compound, space group, system, method, remark, result
AgCo, "P-6m2, #187", -, DFT-PBE, -, density of states within about 0.2 eV of the Fermi level 1.008 states/eV per atom; mean Fermi velocity 3.410 10⁵ m/s; spin polarisation near the Fermi level -70.57 %; largest spin moment on one atom 1.852 μB
Zr₅CN₄, "C2/m, #12", -, DFT-PBEsol, -, density of states within about 0.2 eV of the Fermi level 0.303 states/eV per atom
CaF2-type platinum dialuminide, -, "(1 1 0) surface plane, 12.6 Å film", DFT (LDA), doubtful, density of states within about 0.2 eV of the Fermi level 0.395 states/eV per atom
ordered NiGe₀.₅Si₀.₅, "Pmc2₁, #26", "(0 1 0) surface plane, 5.6 Å film", DFT-PBEsol, -, density of states within about 0.2 eV of the Fermi level 0.615 states/eV per atom
Ag2Cu3Al5, C2/m, -, PBE+D3(BJ), -, density of states within about 0.2 eV of the Fermi level 0.214 states/eV per atom
B2 CoHf, -, "(1 1 0) surface plane, 8.9 Å film", PW91, -, density of states within about 0.2 eV of the Fermi level 0.705 states/eV per atom; largest spin moment on one atom 0.532 μB
titanium disilicide, -, "thin (001)-oriented layer, about 7 Å thick, with Sn for the outermost Si", DFT-PBE, -, density of states within about 0.2 eV of the Fermi level 0.655 states/eV per atom
Nb₂CN, "P-6m2, #187", "(11-20) surface plane, 8.9 Å film", DFT-PBE, -, density of states within about 0.2 eV of the Fermi level 0.653 states/eV per atom
CuAuSn, I4/mmm, "(001) surface, 13.0 Å film", WC, -, density of states within about 0.2 eV of the Fermi level 0.341 states/eV per atom
iron, -, "thin (111)-oriented layer, about 12 Å thick", DFT-PBEsol, -, density of states within about 0.2 eV of the Fermi level 1.214 states/eV per atom; spin polarisation near the Fermi level 18.46 %; largest spin moment on one atom 2.733 μB
CoCuAl2, P4/mmm, "(110) surface, 6.1 Å film", DFT (LDA), -, density of states within about 0.2 eV of the Fermi level 0.586 states/eV per atom
WGeSi, "Cmcm, #63", "(0 1 0) surface plane, 16.1 Å film", PW91, -, density of states within about 0.2 eV of the Fermi level 0.453 states/eV per atom
diruthenium phosphide, "Fm-3m, #225", "(1 1 1) surface plane, 9.5 Å film", vdW-DF, -, density of states within about 0.2 eV of the Fermi level 1.366 states/eV per atom
SnTiS₄, "C2/m, #12", "atomically thin sheet, 3 layers", optB86b-vdW, doubtful, density of states within about 0.2 eV of the Fermi level 0.164 states/eV per atom
ScNbB2, Pmn21, "(100) surface, 7.9 Å film", DFT-r2SCAN, -, density of states within about 0.2 eV of the Fermi level 0.364 states/eV per atom
NbTiSi₂, "Cmmm, #65", -, DFT (LDA), -, density of states within about 0.2 eV of the Fermi level 0.551 states/eV per atom; mean Fermi velocity 4.172 10⁵ m/s